Task: estimate the HSE06 hybrid DFT result for Fe5Ir4 (I4/mmm) (remark: not the ground state).
Answer: theoretical E$_{gap}$ 0.00 eV

Q: What does GW (G0W0@HSE06) give for Al1 In2 O6 Sc1 (C2/m)?
A: The theoretical E$_{gap}$ is 3.67 eV.

Task: estimate the HSE06 hybrid DFT result for Ga2 In1 N5 Y2 (I4mm) (using the Sc$_{2}$InGa$_{2}$N$_{5}$ cell parameters).
Answer: theoretical E$_{gap}$ 1.29 eV

Q: What does HSE06 hybrid DFT give for Ca1 Cl2 Hg1 O2 Pb1 (Cm)?
A: The theoretical E$_{gap}$ is 3.93 eV.

Task: estimate the r2SCAN meta-GGA result for Al11 Cr4 (P$\bar{1}$) (at p = 4 GPa) (remark: doubtful).
Answer: theoretical E$_{gap}$ 0.00 eV

Task: estimate the HSE12s result for Sc2HfIn (P4/mmm).
Answer: theoretical E$_{gap}$ 0.00 eV

Q: What does DFT (PBEsol) give for Cu1 I4 Li3 (Amm2)?
A: The theoretical E$_{gap}$ is 2.29 eV.

Q: What does HSE06 hybrid DFT give for La$_{2}$Zr$_{2}$O$_{7}$ (lanthanum zirconate) (Fd$\bar{3}$m)?
A: The theoretical E$_{gap}$ is 5.66 eV.

Task: estimate the HSE06 hybrid DFT result for InAl6P7 (R3m).
Answer: theoretical E$_{gap}$ 1.75 eV

Q: What does DD-RSH-CAM give for Br2 Cd1 I4 In1 Rb1 (C2) (ε$_{biax}$ = -1.5% in the (001) plane)?
A: The theoretical E$_{gap}$ is 4.07 eV.

Task: estimate the HSE06 hybrid DFT result for Pb1 S6 Sr5 (P$\bar{3}$1m).
Answer: theoretical E$_{gap}$ 3.24 eV

Q: What does HSE06 hybrid DFT give for Ba2 Bi1 F1 O3 (P4/nmm)?
A: The theoretical E$_{gap}$ is 1.89 eV.

Q: What does MS-PBEl give for Ag2 Bi1 Ga1 Se4 (P1) (ordered, space group Cm) (remark: doubtful: the cells may differ in a second way, such as a distortion that only some of them made, so their differences needn't come from the stated change)?
A: The theoretical E$_{gap}$ is 0.00 eV.

Q: What does DFT (PBEsol) give for Al2 In1 Mn1 (I4/mmm)?
A: The theoretical E$_{gap}$ is 0.00 eV.

Task: estimate the HSE06 hybrid DFT result for C2 Ge1 Si7 (Imm2).
Answer: theoretical E$_{gap}$ 0.00 eV

Task: estimate the HSE06 hybrid DFT result for Pb4 S1 Sn1 Te4 (I4/mmm) (uniaxial strain ∥ [001]: -1.6%).
Answer: theoretical E$_{gap}$ 0.63 eV